DFT results

| formula | symmetry | theory | result |
|---|---|---|---|
| InOF | Fddd | DFT (r2SCAN) | size of the O NMR quadrupolar coupling CQ 0.778 MHz; highest zero-field quadrupole resonance frequency of the O nuclei 0.228 MHz; fluorine electric field gradient (Vzz) 11.2 ×10²¹ V/m²; asymmetry parameter of the electric field gradient at F 0.16 |
| hexagonal Y2Rh3Zn | P6_3/mmc | DFT (r2SCAN) | size of the Zn NMR quadrupolar coupling CQ 14.9 MHz; highest zero-field quadrupole resonance frequency of the Zn nuclei 4.46 MHz |
| trigonal La2Pd6B | P-3m1 | DFT (r2SCAN) | size of the Pd NMR quadrupolar coupling CQ 179 MHz; highest zero-field quadrupole resonance frequency of the Pd nuclei 47.9 MHz; boron electric field gradient (Vzz) -0.52 ×10²¹ V/m²; asymmetry parameter of the electric field gradient at B 0.00; size of the B NMR quadrupolar coupling CQ 0.506 MHz; highest zero-field quadrupole resonance frequency of the B nuclei 0.253 MHz |
| orthorhombic Rb2MgSiS4 | Fddd | r2SCAN+rVV10 | size of the S NMR quadrupolar coupling CQ 17.6 MHz; highest zero-field quadrupole resonance frequency of the S nuclei 8.86 MHz |